DFT results

compound; space group; case; experimental value; method; remark; specific surface energy [J m⁻²]
hafnium carbide(10-10) surface; #194; -; HfC (phase not stated): mean surface energy 1.825 J/m² (1773 K, multiphase equilibrium); r2SCAN; -; 2.53
Cs2K2PdTe2Cl2(110) surface; #55; -; -; r2SCAN+rVV10; -; 0.32
Ca7Ta16TeO48(112) surface; #121; -; -; r2SCAN; -; 1.25
Fe2PdCu(100) surface; #99; -; -; r2SCAN; -; 1.98
OsBeSi(100) surface; #40; -; -; r2SCAN; may be polar; 2.33
SmRu2Si2(101) surface; #129; -; -; r2SCAN; -; 1.80
ScMoGaGe3(111) surface; #5; -; -; r2SCAN; -; 1.14
Pb15MoS16(001) surface; #139; -; -; r2SCAN+rVV10; -; 0.38
MgZn2Be3S6(130) surface; #33; -; -; r2SCAN; -; 0.54
Zn3BeTe4(230) surface; #31; -; -; r2SCAN+rVV10; -; 0.42
Li12Ge2S5; R-3m; (0001) surface; -; r2SCAN; -; 0.39
Ti3VIr2O(331) surface; #227; -; -; PBEsol; -; 2.61